Calculated properties

Formula  System  Method  Remark  Result
Si(100)-2×1 with the dangling bond of every dimer atom saturated by one F  etch step Cl2(g) → Cl (on a further Si and a further Si) + Cl (on the site's own Si), with the surface's Si-Si parted (the first reaction of Cl2 near the Si-Si back bond of (*Si)2SiF2; once the site has reacted with 1 F2), in-plane cell area of 1.18 nm²  transition-state theory on rev-vdW-DF2//r²SCAN+rVV10  r2SCAN+rVV10 missed its lab check on barriers; a lower path may exist; another bond may react more easily  log10 of the rate of crossing the barrier in s⁻¹ (from the gas at 1 Torr, per free site, 25 °C) 0.1; log10 of the rate of crossing the barrier in s⁻¹ (from the gas at 1 Torr, per free site, 250 °C) 0.9; log10 of the rate of crossing the barrier in s⁻¹ (from the gas at 1 Torr, per free site, 600 °C) 1.5; log10 of the rate constant of crossing the barrier in s⁻¹ (from the adsorbed state, 25 °C) 7.2; log10 of the rate constant of crossing the barrier in s⁻¹ (from the adsorbed state, 250 °C) 9.0
a-SiO2 with an areal fluorine density of 4.1×10¹⁴ cm⁻²  ligand transfer F* + SOCl2 → Cl* + SOFCl, which hands Cl to a top Si atom (originally bonded to 3 O and 1 F), cell area 1.45 nm²  transition-state theory on rev-vdW-DF2//r²SCAN+rVV10  r2SCAN+rVV10 missed its lab check on barriers; one patch of a glass that a learned potential made; the surface is metastable, as it has a lower form  log10 of the rate of crossing the barrier in s⁻¹ (from the gas at 1 Torr, per free site, 150 °C) -20.5; log10 of the rate of crossing the barrier in s⁻¹ (from the gas at 1 Torr, per free site, 250 °C) -16.4; log10 of the rate of crossing the barrier in s⁻¹ (from the gas at 1 Torr, per free site, 350 °C) -13.6; log10 of the rate constant of crossing the barrier in s⁻¹ (from the adsorbed state, 150 °C) -13.5; log10 of the rate constant of crossing the barrier in s⁻¹ (from the adsorbed state, 250 °C) -8.6; log10 of the rate constant of crossing the barrier in s⁻¹ (from the adsorbed state, 350 °C) -5.3